Simulation summary

According to DFT-r2SCAN, ordered Zr0.5Ti1.5C (space group Pm) has a density of 5.036 g/cm³, a mean distance to the nearest neighbour of 2.137 Å, a lattice constant a of 5.301 Å, a lattice constant b of 3.147 Å, a lattice constant c of 5.444 Å and a β of the conventional cell of 110.0 °. At the DFT-HSE06 level, argentous fluoride (space group P6_3/mmc) (-2.4% biaxial strain in the (0001) plane) (remark: doubtful: it relaxed to a cell whose proportions differ from the given one's by over 8%) shows a lowest optical phonon at the zone centre (negative if imaginary) of 59.79 cm⁻¹. At the DFT-PBEsol level, Ba2In3Sn (space group Cm) shows a formation energy of -0.55 eV/atom. According to DFT-PBEsol, Pt3Rh (space group I4/mmm) has a resistivity at 300 K of 9.7 μΩ cm.